Calculated properties

Within r²SCAN, AgCoAlF6 in P321 is found to have a calculated E<sub>CBM</sub> − E<sub>VBM</sub> over the mesh k-points only (may exceed the true E<sub>g</sub>, taken as 0 if below 0.1 eV) of 1.93 eV.
Within PBE+U, orthorhombic FeNO<sub>4</sub> in Cmcm is found to have a calculated E<sub>CBM</sub> − E<sub>VBM</sub> over the mesh k-points only (may exceed the true E<sub>g</sub>, taken as 0 if below 0.1 eV) of 1.46 eV.
orthorhombic CsCr<sub>3</sub>TaO<sub>9</sub> in Pmn2<sub>1</sub> was studied in r²SCAN, where its calculated E<sub>CBM</sub> − E<sub>VBM</sub> over the mesh k-points only (may exceed the true E<sub>g</sub>, taken as 0 if below 0.1 eV) equals 0.00 eV.
Within PBE, trigonal Ba<sub>7</sub>V<sub>2</sub>Al<sub>11</sub> in P-3m1 is found to have a calculated E<sub>CBM</sub> − E<sub>VBM</sub> over the mesh k-points only (may exceed the true E<sub>g</sub>, taken as 0 if below 0.1 eV) of 0.00 eV.
orthorhombic Sr<sub>2</sub>Sn<sub>2</sub>VO<sub>6</sub> in Cmce was studied in PBE+U, where its calculated E<sub>CBM</sub> − E<sub>VBM</sub> over the mesh k-points only (may exceed the true E<sub>g</sub>, taken as 0 if below 0.1 eV) equals 0.19 eV.
Within PBE+U, orthorhombic Eu<sub>2</sub>Pd<sub>5</sub>AlSi<sub>4</sub> in Pmmm is found to have a calculated E<sub>CBM</sub> − E<sub>VBM</sub> over the mesh k-points only (may exceed the true E<sub>g</sub>, taken as 0 if below 0.1 eV) of 0.00 eV.
Within r²SCAN, tetragonal Cu<sub>3</sub>MnO<sub>3</sub> in P4<sub>2</sub>/mnm is found to have a calculated E<sub>CBM</sub> − E<sub>VBM</sub> over the mesh k-points only (may exceed the true E<sub>g</sub>, taken as 0 if below 0.1 eV) of 0.00 eV.
Dy8CoGa3 in P63mc was studied in PBE (remark: 4f levels left out), where its calculated E<sub>CBM</sub> − E<sub>VBM</sub> over the mesh k-points only (may exceed the true E<sub>g</sub>, taken as 0 if below 0.1 eV) equals 0.00 eV.
Na2MnGeO5 in P4/nmm was studied in r²SCAN, where its calculated E<sub>CBM</sub> − E<sub>VBM</sub> over the mesh k-points only (may exceed the true E<sub>g</sub>, taken as 0 if below 0.1 eV) equals 1.37 eV.
Within PBE+U, orthorhombic Rb<sub>2</sub>AuVF<sub>8</sub> in Immm is found to have a calculated E<sub>CBM</sub> − E<sub>VBM</sub> over the mesh k-points only (may exceed the true E<sub>g</sub>, taken as 0 if below 0.1 eV) of 1.26 eV.
Within PBE+U, cubic SrCr<sub>3</sub>Mn<sub>4</sub>O<sub>12</sub> in Im-3 is found to have a calculated E<sub>CBM</sub> − E<sub>VBM</sub> over the mesh k-points only (may exceed the true E<sub>g</sub>, taken as 0 if below 0.1 eV) of 0.00 eV.
Na2Zr2MnF14 in C2/m was studied in PBE+U, where its calculated E<sub>CBM</sub> − E<sub>VBM</sub> over the mesh k-points only (may exceed the true E<sub>g</sub>, taken as 0 if below 0.1 eV) equals 0.00 eV.